[r²SCAN+rVV10] La4SnSb2Te (space group I-4m2): electrons per atom (filled shells, Sn 5p) = 3.0, band centre from the Fermi level (filled shells, Sn 5p) = -0.94 eV, electrons per atom (filled shells, Sb 5s) = 1.5, band centre from the Fermi level (filled shells, Sb 5s) = -8.72 eV, electrons per atom (filled shells, Sb 5p) = 3.7, band centre from the Fermi level (filled shells, Sb 5p) = -1.90 eV
[DFT-r2SCAN] Ba6RhPt (space group R-3, No. 148): electrons per atom (filled shells, Ba 5p) = 6.0, band centre from the Fermi level (filled shells, Ba 5p) = -14.25 eV, electrons per atom (filled shells, Rh 4d) = 9.1, band centre from the Fermi level (filled shells, Rh 4d) = -1.76 eV, electrons per atom (filled shells, Pt 5d) = 9.5, band centre from the Fermi level (filled shells, Pt 5d) = -2.91 eV
[r²SCAN+rVV10] Ba2ZrSe2S2 (space group I4/mmm): electrons per atom (filled shells, Ba 5p) = 6.0, band centre from the valence band top (filled shells, Ba 5p) = -12.35 eV, electrons per atom (filled shells, Zr 4d) = 2.7, electrons per atom (filled shells, Se 4p) = 5.2, band centre from the valence band top (filled shells, Se 4p) = -1.18 eV, electrons per atom (filled shells, S 3p) = 4.9
[DFT-r2SCAN] ThCu4Au (space group F-43m, No. 216): electrons per atom (filled shells, Au 5d) = 9.5, band centre from the Fermi level (filled shells, Au 5d) = -5.05 eV
[r²SCAN+rVV10] H9Si3N (space group P-1, No. 2): electrons per atom (filled shells, N 2p) = 4.6, band centre from the valence band top (filled shells, N 2p) = -3.58 eV, electrons per atom (filled shells, H 1s) = 1.1, band centre from the valence band top (filled shells, H 1s) = -3.31 eV, electrons per atom (filled shells, Si 3p) = 2.1, band centre from the valence band top (filled shells, Si 3p) = -3.08 eV
[r²SCAN+rVV10] Sr3CaAs2N (space group Immm, No. 71): electrons per atom (filled shells, As 4s) = 1.8, band centre from the Fermi level (filled shells, As 4s) = -8.99 eV, electrons per atom (filled shells, As 4p) = 4.8, band centre from the Fermi level (filled shells, As 4p) = -0.84 eV, electrons per atom (filled shells, N 2p) = 4.7, band centre from the Fermi level (filled shells, N 2p) = -1.25 eV
[DFT-r2SCAN] La2MnPt4Ga3 (space group P-4m2, No. 115): electrons per atom (filled shells, La 5d) = 2.1, band centre from the Fermi level (filled shells, La 5d) = -2.83 eV, electrons per atom (filled shells, La 4f) = 0.2, band centre from the Fermi level (filled shells, La 4f) = -2.21 eV, electrons per atom (filled shells, Mn 3d) = 5.5, band centre from the Fermi level (filled shells, Mn 3d) = -3.36 eV
[DFT-r2SCAN] La2Rh4Ga3Ge (space group P-4m2, No. 115): electrons per atom (filled shells, Ga 4s) = 1.1, band centre from the Fermi level (filled shells, Ga 4s) = -6.81 eV, electrons per atom (filled shells, Ga 4p) = 2.0, band centre from the Fermi level (filled shells, Ga 4p) = -2.84 eV, electrons per atom (filled shells, Ge 4s) = 1.3, band centre from the Fermi level (filled shells, Ge 4s) = -8.99 eV
[DFT-r2SCAN] RhIrZnIn (space group F-43m, No. 216): electrons per atom (filled shells, Rh 4d) = 8.5, band centre from the Fermi level (filled shells, Rh 4d) = -2.17 eV, electrons per atom (filled shells, Ir 5d) = 8.3, band centre from the Fermi level (filled shells, Ir 5d) = -2.32 eV, electrons per atom (filled shells, Zn 3d) = 10, band centre from the Fermi level (filled shells, Zn 3d) = -6.99 eV
[DFT-r2SCAN] Sr3Pt3Ga8 (space group C2/m, No. 12): electrons per atom (filled shells, Pt 5d) = 9.0, band centre from the Fermi level (filled shells, Pt 5d) = -3.54 eV, electrons per atom (filled shells, Ga 4s) = 1.2, band centre from the Fermi level (filled shells, Ga 4s) = -6.39 eV, electrons per atom (filled shells, Ga 4p) = 2.2, band centre from the Fermi level (filled shells, Ga 4p) = -3.16 eV
[DFT-r2SCAN] LaYSb2O8 (space group I-4, No. 82): electrons per atom (filled shells, La 5d) = 1.1, band centre from the valence band top (filled shells, La 5d) = -2.45 eV, electrons per atom (filled shells, La 4f) = 0.2, band centre from the valence band top (filled shells, La 4f) = -1.48 eV, electrons per atom (filled shells, Y 4d) = 1.1, band centre from the valence band top (filled shells, Y 4d) = -2.43 eV
[DFT-r2SCAN] ZrTiZnN (space group Cmcm, No. 63): electrons per atom (filled shells, N 2p) = 4.1, band centre from the Fermi level (filled shells, N 2p) = -5.40 eV
[DFT-r2SCAN] BiPtF7 (space group P21/c): electrons per atom (filled shells, F 2p) = 5.6, band centre from the valence band top (filled shells, F 2p) = -3.43 eV
[r²SCAN+rVV10] C12H6N2O2S2 (space group P21/c, No. 14): electrons per atom (filled shells, N 2p) = 3.7, band centre from the valence band top (filled shells, N 2p) = -6.51 eV, electrons per atom (filled shells, S 3p) = 3.7, band centre from the valence band top (filled shells, S 3p) = -4.12 eV
[DFT-r2SCAN] Ca3Pt8In (space group R3m, No. 160): electrons per atom (filled shells, Pt 5d) = 9.1, band centre from the Fermi level (filled shells, Pt 5d) = -3.36 eV, electrons per atom (filled shells, In 5s) = 1.5, band centre from the Fermi level (filled shells, In 5s) = -5.07 eV, electrons per atom (filled shells, In 5p) = 2.0, band centre from the Fermi level (filled shells, In 5p) = -4.12 eV
[DFT-r2SCAN] AgAu6 (space group R-3, No. 148): electrons per atom (filled shells, Ag 4d) = 9.9, band centre from the Fermi level (filled shells, Ag 4d) = -4.56 eV, electrons per atom (filled shells, Au 5d) = 9.8, band centre from the Fermi level (filled shells, Au 5d) = -4.26 eV
[DFT-r2SCAN] PbCd3(CO3)4 (space group R32, No. 155): electrons per atom (filled shells, C 2p) = 1.4, band centre from the valence band top (filled shells, C 2p) = -6.45 eV, electrons per atom (filled shells, O 2p) = 4.9, band centre from the valence band top (filled shells, O 2p) = -3.70 eV
[DFT-r2SCAN] WAl (space group P4/nmm, No. 129): electrons per atom (filled shells, W 5d) = 5.1, band centre from the Fermi level (filled shells, W 5d) = -2.41 eV, electrons per atom (filled shells, Al 3p) = 2.2, band centre from the Fermi level (filled shells, Al 3p) = -3.66 eV
[DFT-r2SCAN] pyrochlore neodymium tin oxide: electrons per atom (filled shells, O 2p) = 5.0, band centre from the valence band top (filled shells, O 2p) = -1.83 eV
[DFT-r2SCAN] Mg15Hf (space group P-6m2, No. 187): electrons per atom (filled shells, Hf 5d) = 4.1, band centre from the Fermi level (filled shells, Hf 5d) = -1.14 eV
[r²SCAN+rVV10] C6H14F2MoN2O4 (space group C2/c, No. 15): electrons per atom (filled shells, N 2p) = 2.8, band centre from the valence band top (filled shells, N 2p) = -3.95 eV, electrons per atom (filled shells, H 1s) = 0.7, band centre from the valence band top (filled shells, H 1s) = -4.57 eV, electrons per atom (filled shells, Mo 4d) = 3.3, band centre from the valence band top (filled shells, Mo 4d) = -4.45 eV
[r²SCAN+U] cobalt hydroxybromide (space group C2/m, No. 12): electrons per atom (filled shells, Co 3d) = 7.2, band centre from the valence band top (filled shells, Co 3d) = -2.86 eV, electrons per atom (filled shells, O 2p) = 5.2, band centre from the valence band top (filled shells, O 2p) = -4.20 eV, electrons per atom (filled shells, H 1s) = 0.3, band centre from the valence band top (filled shells, H 1s) = -6.72 eV
[DFT-r2SCAN] BaNbF6 (space group P-1, No. 2): electrons per atom (filled shells, Ba 5p) = 6.0, band centre from the valence band top (filled shells, Ba 5p) = -13.31 eV, electrons per atom (filled shells, Nb 4d) = 2.5, band centre from the valence band top (filled shells, Nb 4d) = -5.59 eV, electrons per atom (filled shells, F 2p) = 5.6, band centre from the valence band top (filled shells, F 2p) = -6.44 eV
[DFT-r2SCAN] Y2Pd3AuSi4 (space group P-4m2): electrons per atom (filled shells, Si 3p) = 3.0, band centre from the Fermi level (filled shells, Si 3p) = -3.80 eV
[DFT-r2SCAN] La2HgC2 (space group C2/c): electrons per atom (filled shells, La 5d) = 2.1, band centre from the Fermi level (filled shells, La 5d) = -2.52 eV, electrons per atom (filled shells, La 4f) = 0.2, band centre from the Fermi level (filled shells, La 4f) = -2.23 eV, electrons per atom (filled shells, Hg 5d) = 9.9, band centre from the Fermi level (filled shells, Hg 5d) = -7.64 eV
[r²SCAN+rVV10] K3Na2SiP3 (space group Cmce, No. 64): electrons per atom (filled shells, K 3p) = 6.0, band centre from the valence band top (filled shells, K 3p) = -14.61 eV, electrons per atom (filled shells, Si 3p) = 2.5, electrons per atom (filled shells, P 3p) = 4.4, band centre from the valence band top (filled shells, P 3p) = -1.43 eV
[r²SCAN+rVV10] KTl2BS3 (space group P21/m, No. 11): electrons per atom (filled shells, K 3p) = 6.0, band centre from the valence band top (filled shells, K 3p) = -13.86 eV, electrons per atom (filled shells, Tl 6s) = 1.8, band centre from the valence band top (filled shells, Tl 6s) = -4.55 eV, electrons per atom (filled shells, Tl 6p) = 1.0, electrons per atom (filled shells, B 2p) = 2.3
[r²SCAN+rVV10] ordered K0.5Li0.5NpTe2 (space group Cmcm, No. 63): electrons per atom (filled shells, K 3p) = 6.0, band centre from the valence band top (filled shells, K 3p) = -14.43 eV, electrons per atom (filled shells, Np 6d) = 2.0, electrons per atom (filled shells, Np 5f) = 4.2, band centre from the valence band top (filled shells, Np 5f) = -1.00 eV, electrons per atom (filled shells, Te 5s) = 1.7
[DFT-r2SCAN] TaVPt2 (space group P4/mmm, No. 123): electrons per atom (filled shells, Ta 5d) = 4.0, band centre from the Fermi level (filled shells, Ta 5d) = -2.95 eV, electrons per atom (filled shells, V 3d) = 3.9, band centre from the Fermi level (filled shells, V 3d) = -1.63 eV, electrons per atom (filled shells, Pt 5d) = 8.8, band centre from the Fermi level (filled shells, Pt 5d) = -4.42 eV
[DFT-r2SCAN] YNiIr2B2 (space group Cmmm, No. 65): electrons per atom (filled shells, B 2p) = 2.6, band centre from the Fermi level (filled shells, B 2p) = -4.80 eV
[DFT-r2SCAN] orthorhombic dicalcium stannide: electrons per atom (filled shells, Sn 5s) = 1.7, band centre from the valence band top (filled shells, Sn 5s) = -6.94 eV, electrons per atom (filled shells, Sn 5p) = 4.5, band centre from the valence band top (filled shells, Sn 5p) = -1.45 eV
[DFT-r2SCAN] CaScAs (space group P4/nmm): electrons per atom (filled shells, Sc 3d) = 2.0, band centre from the Fermi level (filled shells, Sc 3d) = -1.21 eV, electrons per atom (filled shells, As 4s) = 1.7, band centre from the Fermi level (filled shells, As 4s) = -11.01 eV, electrons per atom (filled shells, As 4p) = 4.5, band centre from the Fermi level (filled shells, As 4p) = -3.01 eV